Computed values

MgAl2O4 spinel (Fd-3m), ε_[110] = +2%, uniaxial | GGA-PBEsol | static dielectric constant: 8.5 [lab value: unstrained MgAl2O4 (spinel, Fd-3m): static permittivity 8.3 (ceramic, at 9.3 GHz)]
cubic Ru2AlSi (Fm-3m), ε_[110] = +1%, uniaxial | GGA-PBEsol (remark: without LO-TO splitting) | highest zone-center phonon frequency: 359 cm⁻¹
tetragonal V5RuSi2 (P-4m2), at the lattice parameters of V5RuGe2 | r²SCAN | resistivity from phonons at 300 K (in the basal plane): 68.18 μΩ cm | resistivity from phonons at 300 K (along c): 47.50 μΩ cm | electron-phonon coupling constant λ: 0.457 | electrons' mean free path at 300 K: 3.032 nm
trigonal Sc2InAlN4 (P3m1) | GGA-PBEsol | mean electron effective mass: 0.25 electron masses